When Ti10ON (#2) (under uniaxial strain of +1% in the [001] direction) is calculated with LDA, the density of states within about 0.4 eV of the Fermi level is 0.923 states/eV per atom. We ran revPBE0 on Ca2GeS4 (#11) (under uniaxial strain of -1.2% in the [001] direction) and found that its computed band gap is 4.11 eV.